Task: estimate the r²SCAN+rVV10 result for the reaction Hf(NMe2)4 → C8H23HfN4* + H* (by C-H scission; Hf(NMe2)4 = tetrakis(dimethylamido)hafnium) at a full inhibitor layer of acetylacetone (enol) (bound by Hacac → C5H7O2* + ½ H2; 2.5 per nm²) on bare Ru(0001) surface (1.57 nm² periodic slab model) (remark: the inhibitors move aside, over an unknown barrier).
Answer: qB(reacting C, TS) from Bader charge analysis 0.57 e and qB(reacting H, TS) from Bader charge analysis -0.17 e

Q: What does r²SCAN+rVV10 give for the reaction O-SiMe3* + H → O-SiMe2(CH2)* + H2 (hydrogen abstraction by a radical; following O-H* + SiMe3(NMe2) → O-SiMe3* + HNMe2; the grafted Si is bonded to one O of the surface) on silanol-terminated SiO₂(101) in the α-cristobalite structure, αOH = 4.9 OH/nm² (single silanols only) (1.63 nm² simulation cell)?
A: The net charge of the reacting C atom from Bader analysis of the transition state is -0.84 e.